crystal  system  theory  lowest Hirshfeld spin population on one ethyl ligand  highest Hirshfeld spin population on one ethyl ligand
gaseous GeHEt3⁺  doublet, cation of: triethylgermane  ωB97X-D3(BJ)  0.05  0.69
gaseous GaHEt2⁺  doublet, cation of: diethylhydridogallium  ωB97X-D3(BJ)  0.07  0.73